Relaxed structures from a DFT study of K on Zn's site in MgZnSe2 (P-4m2)

They can include metastable forms and reference structures, such as a clean host or a free molecule. Learned potentials proposed many of the starting structures, and made any amorphous part.

A periodic cell (KMg12Se24Zn11, charge +3, net moment 2 μB), relaxed in HSE06:
48
Lattice="-4.0806 -8.1612 -5.8158 4.0806 -8.1612 5.8158 -8.1612 4.0806 5.8158" pbc="T T T"
Se -3.95 -6.648 -3.842
Zn -2.19 -10.12 -3.069
Zn -6.249 -6.378 -2.865
Se -2.595 -7.783 -2.21
Se -6.012 -4.246 -1.713
Se -2.096 -12.05 -1.534
Se -6.351 -8.304 -1.429
Se -2.091 -3.362 -0.885
Mg -8.025 -4.281 -0.192
Mg -4.217 -8.148 -0.117
Mg 0.076 -4.201 0.112
Mg -4.329 -4.075 0.149
Se -7.337 -2.147 1.084
Se -4.068 -10.176 1.432
Se -4.138 -6.184 1.491
Se -0.25 -2.138 1.506
Se -0.001 -6.161 1.598
Se -8.224 -6.116 1.553
Se -4.22 -2.007 1.591
Se 0.091 -10.382 1.665
K -9.61 -0.91 2.548
Zn -6.091 -10.277 2.834
Zn -2.108 -10.299 2.863
Zn -6.149 -6.269 2.888
Zn -2.11 -6.143 2.862
Zn 2.105 -9.871 3.048
Zn -2.172 -2.151 3.051
Zn -6.079 -2.104 3.188
Se -1.884 -8.21 4.113
Se -6.075 -12.274 4.282
Se -6.019 -8.292 4.317
Se -6.175 -4.227 4.326
Se -2.106 -4.198 4.328
Se -6.212 0.008 4.313
Se 2.095 -7.889 4.406
Mg -3.838 -8.089 5.62
Mg -8.121 -7.906 5.562
Mg -0.008 -8.172 5.806
Mg -0.044 -4.098 5.823
Mg -8.087 3.945 5.801
Mg -4.111 -4.154 5.864
Mg -4.242 -0.048 5.934
Mg -7.798 -4.182 6.192
Se -0.018 -6.151 7.31
Se -4.125 -6.221 7.382
Se -4.109 -2.107 7.371
Zn -2.034 -6.123 8.695
Zn -6.09 -1.867 8.76

A periodic cell (KMg12Se24Zn11, net moment 1 μB), relaxed in HSE06:
48
Lattice="-4.0806 -8.1612 -5.8158 4.0806 -8.1612 5.8158 -8.1612 4.0806 5.8158" pbc="T T T"
Zn -6.17 -6.148 -3.027
K -1.959 -6.071 -2.459
Se -2.064 -12.326 -1.577
Se -6.117 -4.143 -1.583
Se -6.116 -8.128 -1.522
Se -2.034 -8.71 -1.146
Se -2.061 -3.446 -1.112
Mg -8.15 -4.084 -0.064
Mg -4.177 -8.25 0.099
Mg -4.238 -3.973 0.096
Se -7.937 -2.045 1.335
Se -0.139 -14.288 1.407
Se -0.016 -6.119 1.398
Se -8.129 -6.121 1.483
Se -4.068 -6.107 1.466
Se -4.139 -10.289 1.585
Se 0.012 -10.308 1.553
Se -4.02 -1.95 1.593
Se 0.062 -1.927 1.594
Zn -2.016 -6.109 2.835
Zn -6.176 -10.235 2.943
Zn -2.056 -10.237 2.906
Zn -10.127 -6.203 2.866
Zn -6.1 -6.129 2.882
Zn -6.098 -2.015 2.873
Zn -1.979 -2.015 2.946
Se -2.024 -8.143 4.197
Se 1.993 -8.078 4.235
Se -6.167 -12.272 4.304
Se -6.125 -8.159 4.266
Se -6.106 -4.079 4.255
Se -2.015 -4.095 4.251
Se -6.155 0.012 4.287
Mg -4.043 -8.174 5.742
Mg -8.185 -8.211 5.76
Mg -0.039 -8.156 5.783
Mg 4.018 -8.131 5.78
Mg -4.057 -4.088 5.762
Mg 0 -4.104 5.801
Mg -4.089 0.007 5.774
Mg -8.044 -4.2 5.881
Mg -8.069 0.137 5.924
Se -4.102 -6.128 7.281
Se -0.095 -6.136 7.312
Se -4.075 -2.046 7.277
Zn -6.113 -6.018 8.645
Zn -6.137 -2.034 8.598
Zn -2.099 -6.117 8.709

A periodic cell (KMg12Se24Zn11, charge +2, net moment 1 μB), relaxed in HSE06:
48
Lattice="-4.0806 -8.1612 -5.8158 4.0806 -8.1612 5.8158 -8.1612 4.0806 5.8158" pbc="T T T"
Zn -6.712 -6.08 -2.494
K -3.315 -5.935 -2.032
Se -1.979 -12.376 -1.549
Se -6.035 -8.123 -1.44
Se -6.126 -4.023 -1.378
Se -1.977 -8.489 -1.305
Se -2.009 -3.383 -1.064
Mg -4.014 -12.228 -0.065
Mg -8.356 -4.008 -0.039
Mg 0.044 -8.257 0.08
Mg -8.132 -8.141 0.051
Mg -3.999 -8.347 0.162
Mg 0.092 -4.042 0.229
Mg -4.172 -3.866 0.287
Se -3.938 -6.101 1.402
Se -8.158 -6.042 1.446
Se -9.18 -2 1.368
Se 0.022 -6.19 1.534
Se -4.067 -10.353 1.606
Se 0.043 -10.322 1.567
Se 0.092 -1.952 1.638
Se -4.089 -1.854 1.712
Zn -6.04 -6.052 2.655
Zn -6.184 -10.268 2.839
Zn -2.013 -10.213 2.905
Zn -1.997 -6.149 2.936
Zn -10.089 -6.202 2.957
Zn -1.953 -2.003 2.955
Zn -5.733 -2.028 3.428
Se -6.075 -8.085 3.958
Se -6.088 -12.395 4.054
Se -2.052 -8.207 4.314
Se 2.089 -8.174 4.298
Se -6.126 -4.18 4.28
Se -1.99 -4.081 4.264
Se -6.156 0.084 4.368
Mg -8.005 -7.982 5.543
Mg -4.234 -8.248 5.645
Mg -8.014 3.877 5.638
Mg 0.019 -8.191 5.762
Mg -4.03 -4.178 5.755
Se -7.433 -10.192 6.67
Se -4.079 -6.253 7.21
Se 0.045 -6.145 7.241
Se -4.091 -2.113 7.225
Zn -2.043 -6.235 8.522
Zn -6.048 -6.049 8.586
Zn -6.068 -2.083 8.643

A periodic cell (KMg12Se24Zn11, charge +1), relaxed in DD-RSH-CAM:
48
Lattice="-4.0806 -8.1612 -5.8158 4.0806 -8.1612 5.8158 -8.1612 4.0806 5.8158" pbc="T T T"
Zn -6.807 -6.067 -2.431
K -3.56 -6.025 -2.255
Se -1.976 -12.277 -1.524
Se -6.041 -8.127 -1.407
Se -1.92 -8.308 -1.325
Se -6.123 -4.015 -1.33
Se -1.962 -3.761 -1.225
Mg -4.007 -12.228 -0.047
Mg -8.358 -3.999 -0.034
Mg -3.928 -8.301 0.14
Mg 0.05 -8.224 0.133
Mg -8.112 -8.126 0.105
Mg 0.026 -4.055 0.182
Mg -3.992 -3.895 0.186
Se -9.248 -2.003 1.3
Se -3.933 -6.091 1.411
Se -8.149 -6.01 1.46
Se -4.053 -10.319 1.577
Se 0.071 -10.306 1.584
Se 0.055 -6.154 1.567
Se 0.107 -1.966 1.618
Se -4.085 -1.905 1.672
Zn -6.016 -6.007 2.668
Zn -6.164 -10.261 2.858
Zn -2 -10.226 2.909
Zn -1.982 -6.152 2.947
Zn -1.948 -2.004 2.938
Zn -10.096 -6.093 3.009
Zn -5.702 -2.025 3.438
Se -6.048 -12.434 4.03
Se -6.066 -8.055 3.965
Se 2.1 -8.107 4.288
Se -6.108 -4.17 4.344
Se -1.99 -4.076 4.303
Se -2.041 -8.218 4.354
Se -6.111 0.09 4.416
Mg -7.998 -7.928 5.546
Mg -8.023 3.792 5.568
Mg -4.237 -8.231 5.653
Mg 0.07 -8.224 5.75
Mg -4.018 -4.188 5.809
Se -7.442 -10.221 6.462
Se -4.117 -6.264 7.231
Se 0.056 -6.166 7.215
Se -4.076 -2.099 7.239
Zn -2.051 -6.29 8.493
Zn -6.047 -2.029 8.708
Zn -6.053 -6.102 8.773

A periodic cell (KMg12Se24Zn11, net moment 1 μB), relaxed in DD-RSH-CAM with forces of up to 0.14 eV/Å left:
48
Lattice="-4.0806 -8.1612 -5.8158 4.0806 -8.1612 5.8158 -8.1612 4.0806 5.8158" pbc="T T T"
Zn -6.149 -6.154 -2.993
K -1.988 -5.884 -2.466
Se -2.082 -12.371 -1.576
Se -6.098 -4.126 -1.557
Se -6.118 -8.136 -1.488
Se -2.043 -8.545 -1.263
Se -2.036 -3.309 -1.007
Mg -8.149 -4.109 -0.06
Mg -0.012 -16.306 0.001
Mg -4.109 -8.264 0.055
Mg -4.269 -3.968 0.152
Se -7.967 -2.053 1.312
Se -0.147 -14.278 1.383
Se -0.012 -6.174 1.41
Se -4.064 -6.12 1.442
Se 0.016 -10.305 1.521
Se -8.156 -6.15 1.459
Se -4.13 -10.276 1.569
Se 0.051 -1.953 1.588
Se -4.035 -1.936 1.586
Zn -2.029 -6.106 2.842
Zn -6.172 -10.237 2.926
Zn -2.047 -10.226 2.898
Zn -10.133 -6.213 2.929
Zn -6.12 -6.136 2.853
Zn -6.134 -2.04 2.869
Zn -1.989 -2.008 2.96
Se -2.016 -8.141 4.218
Se -6.155 -12.274 4.309
Se -6.143 -8.159 4.264
Se 2.016 -8.171 4.306
Se -6.116 -4.098 4.26
Se -2.014 -4.094 4.268
Se -6.161 -0.007 4.296
Mg -8.214 -8.206 5.737
Mg -4.056 -8.191 5.71
Mg -4.067 -4.095 5.739
Mg -0.048 -8.138 5.801
Mg -8.117 -4.217 5.815
Mg 0.009 -4.089 5.8
Mg -4.091 -0.026 5.781
Mg -8.001 0.09 5.994
Se -4.067 -6.145 7.243
Se -0.069 -6.12 7.308
Se -4.091 -2.083 7.273
Zn -6.09 -5.993 8.557
Zn -6.138 -2.094 8.638
Zn -2.073 -6.121 8.714

A periodic cell (KMg12Se24Zn11, charge -1), relaxed in DD-RSH-CAM with forces of up to 0.12 eV/Å left:
48
Lattice="-4.0806 -8.1612 -5.8158 4.0806 -8.1612 5.8158 -8.1612 4.0806 5.8158" pbc="T T T"
Zn -6.215 -6.161 -2.982
Se -2.104 -12.279 -1.588
Se -6.078 -4.146 -1.572
Se -6.106 -8.133 -1.468
Se -2.03 -8.475 -1.198
Se -2.034 -3.789 -1.235
Mg -0.086 -12.239 -0.081
Mg -8.1 -4.108 -0.065
Mg -8.152 -8.142 0.015
Mg -4.11 -8.203 0.097
Mg -4.13 -3.989 0.063
Mg 0.031 -3.985 0.079
Se -0.347 -14.3 1.244
Se -7.752 -2.034 1.235
Se 0.012 -6.107 1.438
Se 0.016 -10.295 1.532
Se -8.138 -6.099 1.518
Se -4.089 -6.088 1.505
Se -4.141 -10.26 1.579
Se -3.984 -1.967 1.588
Se 0.08 -1.951 1.564
Zn -2.007 -6.08 2.841
Zn -2.043 -10.233 2.897
Zn 2.011 -10.218 2.934
Zn -6.104 -6.107 2.923
K -10.173 -2.067 2.868
Zn -6.032 -2.002 2.928
Zn -1.946 -2.006 2.945
Zn -6.161 -10.23 2.971
Zn -10.155 -6.116 2.955
Se -2.005 -8.123 4.202
Se 1.957 -8.139 4.215
Se -6.131 -8.154 4.321
Se -6.106 -4.063 4.321
Se -2.022 -4.077 4.301
Se -6.127 0.021 4.35
Se -6.155 -12.267 4.357
Mg 3.96 -8.198 5.739
Mg -4.014 -8.134 5.738
Mg -0.025 -8.164 5.8
Mg -4.059 -4.085 5.81
Mg 0.009 -4.093 5.824
Mg -8.103 -4.156 5.891
Se -4.133 -6.132 7.303
Se -0.139 -6.134 7.318
Se -4.071 -2.041 7.312
Zn -2.131 -6.122 8.738
Zn -6.139 -2.045 8.674

A periodic cell (KMg12Se24Zn11, net moment 1 μB), relaxed in DD-RSH-CAM with forces of up to 0.12 eV/Å left:
48
Lattice="-4.0806 -8.1612 -5.8158 4.0806 -8.1612 5.8158 -8.1612 4.0806 5.8158" pbc="T T T"
K -2.374 -6.142 -3.117
Zn -6.351 -6.151 -2.893
Se -6.03 -4.133 -1.555
Se -2.104 -12.298 -1.544
Se -6.06 -8.138 -1.486
Se -1.978 -3.857 -1.277
Se -1.984 -8.406 -1.25
Mg -4.105 -12.223 0.012
Mg -8.107 -8.148 0.021
Mg -8.039 -4.099 -0.01
Mg -4.052 -8.199 0.091
Mg -4.053 -4.009 0.068
Se -0.72 -14.285 0.944
Se -7.882 -2.044 1.357
Se -8.101 -6.12 1.53
Se -4.062 -6.099 1.506
Se 0.023 -6.112 1.481
Se 0.042 -10.264 1.567
Se -4.116 -10.244 1.573
Se -4.01 -1.984 1.577
Se 0.102 -1.977 1.593
Zn -2.04 -10.223 2.903
Zn -6.065 -6.097 2.932
Zn -2.008 -6.091 2.872
Zn -6.061 -2.016 2.941
Zn -1.972 -2.019 2.927
Zn -6.133 -10.22 2.972
Zn 2.06 -10.223 2.964
Zn -10.103 -6.107 2.972
Se -2.01 -8.143 4.233
Se -6.068 -8.157 4.335
Se 1.963 -8.114 4.262
Se -6.08 -4.07 4.338
Se -2.028 -4.069 4.301
Se -6.08 -12.255 4.371
Se -6.08 0.013 4.368
Mg -8.187 -7.983 5.651
Mg -3.985 -8.153 5.806
Mg -0.044 -8.186 5.815
Mg -4.047 -4.08 5.827
Mg -8.077 -4.126 5.89
Mg -8.089 0.061 5.898
Se -4.103 -6.117 7.33
Se -0.153 -6.125 7.292
Se -4.038 -2.038 7.326
Zn -6.108 -2.042 8.658
Zn -2.12 -6.134 8.777
Mg -4.136 -4.272 11.479

A periodic cell (KMg12Se24Zn11, charge +3, net moment 2 μB), relaxed in DD-RSH-CAM:
48
Lattice="-4.0806 -8.1612 -5.8158 4.0806 -8.1612 5.8158 -8.1612 4.0806 5.8158" pbc="T T T"
Se -3.916 -6.646 -3.824
Zn -2.174 -10.099 -3.039
Zn -6.242 -6.385 -2.862
Se -2.572 -7.732 -2.175
Se -6.037 -4.24 -1.696
Se -2.076 -12.05 -1.5
Se -6.349 -8.306 -1.408
Se -2.135 -3.385 -0.895
Mg -8.056 -4.3 -0.203
Mg -4.216 -8.141 -0.116
Mg 0.058 -4.17 0.124
Mg -4.36 -4.097 0.15
Se -7.357 -2.154 1.043
Se -4.07 -10.173 1.406
Se -4.132 -6.191 1.488
Se -8.225 -6.123 1.536
Se -0.211 -2.129 1.52
Se 0.081 -10.361 1.64
Se -0.002 -6.157 1.578
Se -4.178 -2.017 1.555
K -9.57 -0.906 2.561
Zn -6.097 -10.274 2.821
Zn -2.112 -10.298 2.856
Zn -6.153 -6.272 2.884
Zn -2.103 -6.139 2.871
Zn 2.068 -5.946 2.949
Zn 2.092 -9.869 3.043
Zn -2.152 -2.154 3.049
Zn -6.055 -2.111 3.151
Se -1.879 -8.217 4.136
Se -6.097 -12.272 4.287
Se -6.025 -8.296 4.329
Se -6.171 -4.227 4.325
Se -6.239 -0.005 4.312
Se 2.102 -7.896 4.432
Se -2.097 -4.2 4.356
Mg -3.85 -8.078 5.608
Mg -8.11 -7.935 5.593
Mg -0.001 -8.168 5.811
Mg -0.033 -4.107 5.827
Mg -8.083 3.944 5.824
Mg -4.115 -4.154 5.859
Mg -4.259 -0.048 5.917
Mg -7.804 -4.169 6.169
Se -0.018 -6.154 7.304
Se -4.12 -2.106 7.347
Se -4.136 -6.225 7.363
Zn -2.044 -6.13 8.695

A periodic cell (KMg12Se24Zn11, charge +2, net moment 1 μB), relaxed in DD-RSH-CAM:
48
Lattice="-4.0806 -8.1612 -5.8158 4.0806 -8.1612 5.8158 -8.1612 4.0806 5.8158" pbc="T T T"
Zn -6.718 -6.074 -2.495
K -3.337 -5.919 -2.031
Se -1.978 -12.369 -1.54
Se -6.035 -8.122 -1.427
Se -6.128 -4.014 -1.357
Se -1.975 -8.447 -1.313
Se -1.992 -3.394 -1.047
Mg -4.009 -12.222 -0.073
Mg -8.358 -4.002 -0.032
Mg -3.986 -8.347 0.149
Mg 0.031 -8.262 0.074
Mg -8.126 -8.142 0.057
Mg 0.121 -4.056 0.246
Mg -4.182 -3.876 0.295
Se -3.941 -6.107 1.388
Se -8.159 -6.038 1.43
Se -9.191 -1.994 1.363
Se 0.025 -6.202 1.53
Se -4.067 -10.35 1.587
Se 0.042 -10.327 1.55
Se 0.084 -1.955 1.616
Se -4.102 -1.855 1.692
Zn -6.044 -6.051 2.662
Zn -6.185 -10.27 2.834
Zn -2.015 -10.212 2.901
Zn -2 -6.153 2.939
Zn -10.09 -6.186 2.964
Zn -1.96 -1.999 2.955
Zn -5.755 -2.034 3.418
Se -6.078 -8.09 3.97
Se -6.081 -12.396 4.065
Se -2.057 -8.21 4.333
Se 2.094 -8.202 4.326
Se -6.126 -4.189 4.304
Se -1.99 -4.079 4.274
Se -6.145 0.088 4.383
Mg -8.008 -7.989 5.541
Mg -4.24 -8.251 5.643
Mg -8.001 3.884 5.641
Mg 0.016 -8.188 5.76
Mg -4.025 -4.179 5.755
Se -7.426 -10.191 6.673
Se -4.072 -6.257 7.188
Se 0.054 -6.141 7.218
Se -4.096 -2.116 7.211
Zn -2.038 -6.239 8.516
Zn -6.043 -6.039 8.57
Zn -6.065 -2.094 8.662
